First-principles data

δ-Ni5Ga3; DFT-r2SCAN; states at the Fermi level: 0.48 per eV per atom
Ca2Ag3GaSn4 (P-4m2, #115); DFT-r2SCAN; states at the Fermi level: 0.22 per eV per atom
CaLaAl2Si2 (P-3m1); DFT-r2SCAN; states at the Fermi level: 0.42 per eV per atom
BaBiO3 (R-3, #148); DFT-r2SCAN; states at the Fermi level: 0.048 per eV per atom